Calculated properties

Compound & Space group & Case & Method & Remark & Result \\
\hline
reaction Ti(CH3CH(CH3)O)* → Ti(CH3C(CH3)O)* + H* on Al-terminated γ-TiAl(110) & - & - & harmonic transition-state theory on RPBE//rev-vdW-DF2 & the barrier may be too low, as DFT didn't follow the whole path & log10 of the rate constant of the forward reaction in s⁻¹ at 200 °C 4.4; log10 of the rate constant of the forward reaction in s⁻¹ at 300 °C 5.9; log10 of the rate constant of the forward reaction in s⁻¹ at 400 °C 6.9 \\
bare Ru(0001) slab & - & dicarbonyl(cyclopentadienyl)(ethyl)ruthenium adsorbed on a full inhibitor layer of acetylacetone (enol) (bound by Hacac → C5H7O2* + ½ H2; 2.5 per nm²), 1.57 nm² cell & optB88-vdW//r2SCAN+rVV10 & not checked against measurements & adsorption energy of the intact molecule, negative when bound -0.94 eV \\
regular Si-O bond near the interface of SiO2 on the polar faces of GaN & - & 1.3 Å into the amorphous SiO2 from interface 1, the Ga face, (0001), of GaN against SiO2, total charge 0, reaction: Si-O + H2O → Si-OH + H-O & HISS + transition-state theory with a kT/h prefactor & one path at one site in one model; an end point may not be fully relaxed; more than one step, with one saddle converged; not checked against measurements & log10(k$_{forward}$ [s⁻¹]), ZPE included, at 125 °C -15.2; log10(k$_{forward}$ [s⁻¹]), ZPE included, at 400 °C -3.5 \\
low-cristobalite SiO$_{2}$(101) (single-silanol coverage: 4.9 nm⁻²) & - & band of the Si-O stretch of OH bonded to Si (mixed with the motion of the slab's own bonds; bend of OH bonded to Si; one mode per cell) at the reacting site before the step O-HfCl3* + NH3 → O-HfCl2(NH2)* + HCl (earlier: HfCl4 binds at O-H and loses Cl as HCl), 1.6 nm² cell & r2SCAN+rVV10 & not checked against measurements & I$_{IR}$ per cell (E ⊥ surface) 11 km/mol \\
Co(0001) (clean surface) & - & Si atom (bonded to 3 C and Cl) of intact adsorbed SiMe3Cl, coverage 1.19 per nm² & RPBE ΔSCF on r2SCAN+rVV10 geometries & not checked against measurements; at best metastable, as a reacted form is lower; the hole is probably overscreened in this small cell & chemical shift of the silicon 2p3/2 binding energy relative to Si with 3 C and one Cl as neighbours in chlorotrimethylsilane vapour, with the surface's pre-adsorption work function added -0.70 eV \\
surface reaction SiH$_{2}$I_ads → SiH$_{2}$_ads + I_ads on single-crystal Mo(321) & - & - & r2SCAN+rVV10//rev-vdW-DF2 & not checked against measurements & ΔE of reaction with adsorbates at infinite separation -2.22 eV \\
the gas-phase dissociative ionization e⁻ + WCl3Br → WCl3 + Br⁺ + 2 e⁻ & - & - & ωB97M-V//ωB97X-D3(BJ) & not checked against measurements & thermochemical threshold E$_{th}$(0 K) 14.81 eV \\
InGaZnO$_{4}$ (amorphous) & - & O atom (bonded to 2 In, 1 Ga and 1 Zn; 3.77 Å from the defect) at interstitial H (charge -1; as H on metal; nearest metals Zn at 1.6 Å, Zn at 1.7 Å, Ga at 2.5 Å, Ga at 2.8 Å and In at 3.5 Å) & HSE06 on r2SCAN geometries & such values missed their lab check; a learned potential made the glass; usually not the lowest form at this charge; includes a lasting rearrangement of the glass & ¹⁷O C_Q 3.44 MHz \\
gas-phase reaction AlBr3 + HF → AlFBr2 + HBr & - & - & transition-state theory on ωB97M-V//PBE0-D3(BJ) & not checked against measurements; the saddle lies below the separated products; the reactants first form a complex; the barrier from the reactants' complex may be much higher & decadic logarithm of the rate per molecule (s⁻¹) at T = 200 °C with 100 Pa of the co-reactant 6.8; decadic logarithm of the rate per molecule (s⁻¹) at T = 300 °C with 100 Pa of the co-reactant 6.2; decadic logarithm of the rate per molecule (s⁻¹) at T = 400 °C with 100 Pa of the co-reactant 5.7 \\
bare TiN(100) & - & surface Ti atom (bonded to 5 N, and to F of the adsorbate; 0.1 Å below the adsorbate-free surface's top heavy atom) beside reacted hexafluoroacetylacetone (enol) (split into C5H2F5O2 (on Ti) and F (on Ti)), coverage 0.86 per nm² & r2SCAN on r2SCAN+rVV10 geometries & other products may be lower & Bader charge on Ti in the ground state 1.86 e; net Bader charge of the core-ionized titanium atom, core-hole charge included 1.49 e \\
amorphous In-Ga-Zn oxide (In:Ga:Zn = 1:4:1) & - & Ga atom (bonded to 6 O at 1.91 to 2.16 Å), defect-free, quenched sample 1 & r2SCAN with semicore states & such values missed their lab check; a learned potential made the glass & quadrupole interaction constant C_Q of the ⁷¹Ga nucleus -9.5 MHz \\
neutral Cu atom interacting with a neutral Tc atom in vacuum & - & lowest electronic state found, spin-unrestricted & scalar-relativistic r2SCAN & - & mean-square total spin ⟨S²⟩ at a distance of 2.2 Å 12.04 \\
amorphous In-Zn oxide (In:Zn = 2:1) & - & O atom (bonded to 2 In and 2 Zn; 3.82 Å from the defect) at interstitial H (charge -1; as a hydroxyl; nearest metals In at 2.3 Å, Zn at 2.3 Å, In at 2.4 Å, In at 2.5 Å and In at 2.9 Å) & HSE06 on r2SCAN geometries & such values missed their lab check; a learned potential made the glass; it may ionize in a larger cell; metals trap two of the electrons, and in HSE06 such forms are almost never as stable as charge +1; includes a lasting rearrangement of the glass & ¹⁷O C_Q 3.92 MHz \\
the gas-phase dissociative ionization e⁻ + SiHFClBr → SiHFBr⁺ + Cl + 2 e⁻ & - & - & r2SCAN-D4//ωB97X-D3(BJ) & not checked against measurements & thermochemical threshold E$_{th}$(0 K) 12.77 eV \\
amorphous Al$_{2}$O$_{3}$ with 7.2 OH/nm² & - & MoO2Cl2 adsorbed on a full inhibitor layer of 1,2,4-triazole (bound by triazole + OH* → C2H2N3* + H2O; 2.7 per nm²), 1.11 nm² cell & transition-state theory on optB88-vdW//r2SCAN+rVV10 & not checked against measurements; one patch of a glass that a learned potential made; the slab has a lower form; with estimated vibrations & Arrhenius activation energy for molecular desorption (400 °C) 1.22 eV; log10 of the first-order rate constant for molecular desorption in s⁻¹ at 250 °C 5.5; log10 of the first-order rate constant for molecular desorption in s⁻¹ at 400 °C 8.2; log10 of the first-order rate constant for molecular desorption in s⁻¹ at 550 °C 9.8 \\
gaseous CoCl2Br & - & name: bromodichlorocobalt & B2GP-PLYP-D3(BJ)//ωB97X-D3(BJ) & not checked against measurements; not a one-electron transition, so may not be a spectrum's first strong band & VEA 4.12 eV; E(neutral) − E(anion) at the anion's equilibrium geometry 4.89 eV \\
SiC & P6$_{3}$mc, #186 & knocked-on silicon atom, 4H polytype, on one of the polytype's inequivalent sites, bonded to 4 C, 192-atom cell at 0 K, kicked along [0.71 0.07 -0.78 1], 22° from pointing at a bonded neighbour, on a line that passes 0.7 Å from the C atom 1.8 Å ahead, one trajectory after a recoil of 67.5 eV & r2SCAN molecular dynamics & - & number of surviving C vacancies 1; number of surviving Si vacancies 1; number of displaced atoms remaining (interstitial, off-site or antisite) 4; number of atoms relocated to another lattice site of their own species 2; final displacement of the primary knock-on atom 4.2 angstrom \\
H:Si$_{0.5}$Ge$_{0.5}$(100)-(2×1) with both atoms of every dimer singly H-terminated & - & O atom (in C4H12HfO4; bonded to C and Hf; O-C 1.40 Å, O-Hf 1.95 Å) of reacted Hf(OMe)4 (inserted into a surface Ge-Si bond), coverage 0.82 per nm² & r2SCAN on r2SCAN+rVV10 geometries & one random arrangement of the alloy; other products may be lower & Bader charge on O in the ground state -1.22 e; net Bader charge of the core-ionized oxygen atom, core-hole charge included -0.71 e; Bader electrons gained by the adsorbate upon core-hole creation (overestimates the charge transfer) 0.23 \\
CH$_{2}$CC(O)CHCCC/Ir(211) & - & - & optB88-vdW//rev-vdW-DF2 & the same calculation in rev-vdW-DF2 missed its lab check & E$_{form}$ (ref. CH$_{4}$(g), H$_{2}$O(g), H$_{2}$(g)) 8.10 eV \\
the gas-phase dissociative ionization e⁻ + GaMe2(NH3) → GaMe(NH3) + CH3⁺ + 2 e⁻ & - & - & ωB97M-V//ωB97X-D3(BJ) & not checked against measurements & thermochemical threshold E$_{th}$(0 K) 11.34 eV \\
zinc blende AlN co-doped with 16.7% Zn and 8.33% Ta on the cation sites & - & stress-free, one quasi-random Al36Zn8Ta4N48 cell & r2SCAN+rVV10 & not checked against measurements & energy relative to the wurtzite phase 90.4 meV per formula unit \\
SrF$_{2}$(111) surface & - & reaction Sr* + 2 F* + 2 H(Me2amd)(g) → Sr vacancy + Sr(Me2amd)2(g) + 2 HF(g) (Me2amd = N,N'-dimethylacetamidinate) at a top Sr atom (originally bonded to 7 F), 1.29 nm² cell & rev-vdW-DF2//r2SCAN+rVV10 & r2SCAN+rVV10 missed its lab check on which materials etch & overall reaction energy, normalized per atom removed 7.12 eV \\
gaseous Ru(dmbd)(CO) & - & name: carbonyl(2,3-dimethylbutadiene)ruthenium & ωB97M-V//ωB97X-D3(BJ) & - & spin multiplicity of the ground state 1 \\
β-Si$_{3}$N$_{4}$ & - & Mn dopant on a Si site ($\mathrm{Mn_{Si}}$) & DD-RSH-CAM & this method missed its lab check on levels & zero-phonon line (ZPL) for electron capture at q = -1 3.86 eV; relaxation energy for electron capture in charge state -1 0.90 eV; mean energy of the phonons coupled to electron capture by a center of charge -1 111 meV; HR factor S, lower limit (e⁻ capture, charge state -1) 8.1; classical electron capture barrier for charge state -1 2.45 eV; photoluminescence peak energy for radiative recombination of a conduction-band electron with the defect in charge state -1 2.96 eV \\